DFT results

Formula, Case, Theory, Remark, Mean Born effective charge of Ba along a [e], Mean Born effective charge of Ba along b [e], Mean Born effective charge of Ba along c [e], Mean Born effective charge of Ti along a [e], Mean Born effective charge of Ti along b [e], Mean Born effective charge of Ti along c [e]
O-deficient perovskite BaTiO3 with 1 O-site vacancy and 2 O-site N per 8 f.u., "lowest arrangement found, stress-free, space group P1, pseudocubic axes a ≤ b ≤ c", PBEsol on r2SCAN+rVV10 geometries, not checked against measurements, 2.70, 2.71, 2.88, 6.43, 5.98, 5.39